DFT results

| Formula | Space group | Case | Method | Remark | Result |
|---|---|---|---|---|---|
| 3C-SiC | F-43m | Rh on Si's site, 3C polytype, charge 0, spin 1/2, about C3v symmetry, nucleus: Si with 4 C at 1.86 to 1.89 Å, 3.1 Å from the atom with the most spin, mean of 3 alike | HSE06 | - | net spin on the atom (in its Voronoi cell) 0.011 electrons; net s spin on the atom (in its PAW sphere) -0.001 electrons; net p spin on the atom (in its PAW sphere) -0.003 electrons; net d spin on the atom (in its PAW sphere) 0.006 electrons |
| galena (PbS) | Fm-3m | Cl on S's site, with the pure elements as reservoirs | rev-vdW-DF2 with HSE06 band edges | not checked against measurements | formation energy with Fermi level in mid gap -0.74 eV; most stable charge with Fermi level in mid gap 1 e |
| pristine Al(111) | - | Si atom (in Cl2HSi; bonded to H and 2 Cl, and to Al of the surface) of reacted SiHCl3 (split into Cl2HSi (on Al) and Cl (on Al)), at a coverage of 0.91/nm² | RPBE ΔSCF on r2SCAN+rVV10 geometries | not checked against measurements; other products may be lower | core-level Si 2p3/2 binding-energy shift (relative to Si bonded to H and 3 Cl in gaseous SiHCl3, after adding the adsorbate-free surface's work function) -4.34 eV |
| w-AlN | - | substitutional Ni impurity at the Al site, charge -1, spin 1, about Cs symmetry, nucleus: Al with 4 N at 1.83 to 1.91 Å, 3.13 Å from the atom with the most spin, mean of 2 alike | HSE06 | the isotropic part lacks core polarization | principal ²⁷Al hyperfine value (smallest in size) 0.13 MHz; principal ²⁷Al hyperfine value (middle in size) -1.92 MHz; principal ²⁷Al hyperfine value (largest in size) -2.11 MHz |
| corundum (Al2O3) | - | substitutional Mn impurity at the Al site, charge 0, spin 2, about C1 symmetry, nucleus: O with 3 Al at 1.83 to 1.95 Å and 1 Mn at 1.97 Å, 1.97 Å from the atom with the most spin | HSE06 | - | isotropic ¹⁷O hyperfine coupling a -10.5 MHz; axial ¹⁷O hyperfine coupling b (A∥ = a + 2b) -1.38 MHz; quadrupole coupling eQVzz/h of ¹⁷O 2.23 MHz; field-gradient asymmetry η 0.60; net spin on the atom (in its Voronoi cell) 0.072 electrons; net s spin on the atom (in its PAW sphere) 0.005 electrons |
| fluorine-terminated rutile SnO2(110) at 9.3 F nm⁻² | - | reaction Sn(tfac)3* + F* → Sn vacancy + SnF(tfac)3(g) (tfac = trifluoroacetylacetonate) at a top Sn atom (originally bonded to 5 O and 1 F), 1.29 nm² supercell | ωB97M-V//r2SCAN+rVV10 | not checked against measurements; a state may be metastable; crowded by its periodic images; sensitive to the slab's thickness | desorption energy of the etch product 3.63 eV |
| B4 ZnO | - | substitutional N impurity at the O site complexed with a substitutional Na impurity at the Zn site, charge +4, C1 symmetry, local vibrational mode: the 3rd highest of 5 found about its light atoms | r2SCAN | further local modes may be missing | share of the mode's kinetic energy (on an O 1.27 Å from the defect's N) 0.43; share of the mode's kinetic energy (on an O 1.25 Å from the defect's N) 0.41; share of the mode's kinetic energy (on the defect's N) 0.16 |
| Si(110):F (1 F per top Si) | - | etch step F2(g) → F (on the site's own Si and its neighbour Si) + F (on the site's own Si), with the surface's Si-Si parted (the first reaction of F2 near the Si-Si back bond of (*Si)(*SiF)SiF2; once the site has reacted with 1 F2), cell area 1.25 nm² | RPBE//r2SCAN+rVV10 | not checked against measurements | adsorption energy before reaction (negative if bound) 0.09 eV; reaction energy (from the separated reactants to the product) -5.76 eV |
| bare diamond(100) surface in its (2×1) symmetric-dimer reconstruction | - | etch step NF3(g) → F (on 1 C) + NF2 (near the surface, with no covalent bond to it) (NF3 breaking its N-F bond), cell area 1.01 nm² | transition-state theory on r2SCAN+rVV10 | not checked against measurements; r2SCAN+rVV10's magnetism here may be an artefact | log10 of the rate of crossing the barrier in s⁻¹ (from the gas at 1 Torr, per free site, 25 °C) -0.2; log10 of the rate of crossing the barrier in s⁻¹ (from the gas at 1 Torr, per free site, 250 °C) 1.0; log10 of the rate of crossing the barrier in s⁻¹ (from the gas at 1 Torr, per free site, 600 °C) 1.9; log10 of the rate constant of crossing the barrier in s⁻¹ (from the adsorbed state, 25 °C) 7.1; log10 of the rate constant of crossing the barrier in s⁻¹ (from the adsorbed state, 250 °C) 9.2 |
| a-In–Ga–Zn–O with cation ratio In:Ga:Zn = 3:1:1 | - | O atom (bonded to 2 Ga and 1 Zn; 3.63 Å from the defect) at interstitial H (charge -1; as a hydroxyl; nearest metals In at 2.3 Å, Zn at 2.3 Å, Zn at 2.6 Å, In at 2.7 Å and In at 2.8 Å) | LAK on r2SCAN geometries | such values missed their lab check; a learned potential made the glass; it may ionize in a larger cell; metals trap two of the electrons, and in HSE06 such forms are almost never as stable as charge +1 | quadrupole coupling C_Q of ¹⁷O 3.63 MHz |
| (0001) face of beta-Si3N4 carrying 6.0 NH2 sites and 6.0 NH sites per nm² | - | band of the N-H stretch of hydrogen-bonded NH2 bonded to Hf and Si (one mode per cell) at the reacting site before the step N-HfCl3* + NH3 → N-HfCl2(NH2)* + HCl (earlier: HfCl4 binds at N-H and loses Cl as HCl), 1.5 nm² surface cell | PBEsol | - | mean length of the stretching bonds 1.041 Å |
| luzonite Ga3AlAs4 | P-43m, cubic | substitutional Au impurity at the Ga site, chemically ordered alloy | DD-RSH-CAM | - | lowest stable charge -2 e |
| α-MoTe2 | - | substitutional Pt impurity at the Mo site | HSE06 | a charge may not be stable | lowest stable charge -2 e |
| cleavage of the Sn–O bond by H3PO4 in water for the Sn(OH)3-OSn(OH)3 cluster model of SnO2 | - | extra explicit waters: 4, etchant: 1 M, path: new group binds to the metal first | LC-ωPBE-D3(BJ)/SMD//B3LYP-D4 | this method missed its lab check; includes the metal's uptake of water; the metal may hold too few waters; forms with a further bridge, which can be much lower, were left out | Gibbs energy of the reactant complex relative to the separated reactants (25 °C) -108.3 kJ/mol; Gibbs energy of the first transition state relative to the separated reactants (Sn-O forms, 25 °C) -79.9 kJ/mol; Gibbs energy of the intermediate relative to the separated reactants (with the bond whole and a new group other than water on the metal, 25 °C) -123.7 kJ/mol; Gibbs energy of the product complex relative to the separated reactants (25 °C) -96.2 kJ/mol |
| bond scission in CCHCHCHC* yielding CCHCCHC* + H* on Si-terminated TiSi(210) (axes chosen so that b < c < a) | - | - | harmonic transition-state theory on r2SCAN+rVV10//rev-vdW-DF2 | the same calculation in rev-vdW-DF2 missed its lab check on barriers | log10 of the forward rate constant in s⁻¹ (200 °C) 2.1; log10 of the forward rate constant in s⁻¹ (300 °C) 4.1; log10 of the forward rate constant in s⁻¹ (400 °C) 5.4; log10 of the backward rate constant in s⁻¹ (300 °C, per site at unit coverages) 6.0 |
| amorphous ternary oxide containing indium and zinc in a mole ratio of 1 to 5 | - | Zn atom (bonded to 4 O; 2.72 Å from the defect) at an O vacancy (charge 0; the missing O was bonded to 2 In and 2 Zn; nearest metals In at 1.2 Å, Zn at 2.0 Å, In at 2.5 Å, Zn at 2.7 Å and Zn at 3.6 Å) | LAK on r2SCAN geometries | such values missed their lab check; a learned potential made the glass | quadrupole coupling C_Q of ⁶⁷Zn -23.7 MHz |
| the gas-phase reaction Al(CH3)3 + HOSiH2OSiH2OH → Al(OSiH2OSiH2OH)(CH3)2 + CH4 | - | path: direct proton transfer from the second OH; second reactant: a molecular model of a pair of neighbouring silanols; surface modeled: silica | transition-state theory with Eckart tunneling on PW6B95-D3(BJ)//ωB97X-D3(BJ) | not checked against measurements; overstated, as the saddle lies below the reactants | log10 of the rate constant in cm³ molecule⁻¹ s⁻¹ (100 °C, high-pressure limit) -11.6; log10 of the rate constant in cm³ molecule⁻¹ s⁻¹ (200 °C, high-pressure limit) -12.4; log10 of the rate constant in cm³ molecule⁻¹ s⁻¹ (300 °C, high-pressure limit) -12.9; log10 of the rate constant in cm³ molecule⁻¹ s⁻¹ (400 °C, high-pressure limit) -13.3 |
| HfO2:La (Pca2₁, 6.25% cation-site substitution, 1.56% of O sites vacant for charge balance) | - | (001) epitaxial film, biaxial strain of -2%, alloy modelled by one Hf30La2O63 SQS, spatially uniform switching by oxygen transit through the metal planes, via Pbcm | HSE06 on r2SCAN+rVV10 geometries | not checked against measurements | switching barrier 163.8 meV per formula unit |
| initially pristine MgO (100), with 11.4 O per nm² replaced by S | - | 1.41 nm² supercell | r2SCAN+rVV10 | a rebuilt layer, which a real surface needn't reach; the slab may be too thin | shift of the vacuum level from the unmodified surface (against the potential deep in the slab) 2.35 eV |
| a-In–Ga–Zn–O with cation ratio In:Ga:Zn = 2:1:3 | - | O atom (of a hydroxyl; neighbours Zn at 1.98 Å (which has 4 O), In at 2.17 Å (6 O), Zn at 2.19 Å (5 O); H at 1.013 Å; 1.01 Å from the defect) at interstitial H (charge +1; as a hydroxyl; nearest metals Zn at 2.4 Å, Zn at 2.5 Å, In at 2.5 Å, Ga at 2.7 Å and In at 2.7 Å), broadening of 1 eV, energy axis shifted so the ZnO peak matches experiment | r2SCAN with a full core hole | not checked against measurements; a learned potential made the glass; includes a lasting rearrangement of the glass | peak cross-section of the O K-edge absorption (1st of 3 peaks) 0.79 Mb; peak cross-section of the O K-edge absorption (2nd of 3 peaks) 0.94 Mb; peak cross-section of the O K-edge absorption (3rd of 3 peaks) 1.19 Mb |
| Ta(110) with a terrace F coverage of 0.8 nm⁻² | - | etch step *TaO + *F → TaOF(g) (the Ta is an adatom, and takes F from the terrace), 1.23 nm² supercell | transition-state theory on r2SCAN+rVV10 | not checked against measurements; a higher saddle may lie on the way; the products lie above the transition state | log10 of the rate constant of crossing the barrier in s⁻¹ (25 °C) 6.6; log10 of the rate constant of crossing the barrier in s⁻¹ (250 °C) 9.0; log10 of the rate constant of crossing the barrier in s⁻¹ (600 °C) 10.4 |
| transition state of the gas-phase ligand exchange Mo(CH2CHCH2)Cp(CO)2 + GeH4 → MoHCp(CO)2 + GeH3CH2CHCH2 | - | reaction step 1 of 2 on the singlet potential energy surface | ωB97X-D3(BJ) | - | Mo-C distance (bond that the reaction breaks) 2.23 Å; Mo-C Mayer bond order (bond that the reaction breaks) 1.05; Ge-H distance (bond that the reaction breaks) 1.54 Å; Ge-H Mayer bond order (bond that the reaction breaks) 0.89; Mo-H distance (bond that the reaction forms) 2.65 Å; Mo-H Mayer bond order (bond that the reaction forms) 0.07 |
| bare CoSi2(111), ending in a Si-Co-Si trilayer | - | C atom (in CH3; bonded to 3 H, and to Si of the surface) of reacted AlMeCl2 (split into AlCl2 (on Co) and CH3 (on Si)), coverage 0.91 per nm² | RPBE ΔSCF on r2SCAN+rVV10 geometries | not checked against measurements; other products may be lower | core-level C 1s binding-energy shift (relative to C bonded to 3 H and Al in gaseous AlMeCl2, after adding the adsorbate-free surface's work function) -2.21 eV |
| NbAl3 | I4/mmm, tetragonal | substitutional Au impurity at the Nb site, chemical-potential range limited by precipitation of the pure elements or by vacancies forming spontaneously, without other compounds as competing phases | PBEsol on r2SCAN geometries | not checked against measurements | solution energy (Nb-rich, Au from bulk Au) 1.77 eV; solution energy (Al-rich, Au from bulk Au) 0.07 eV |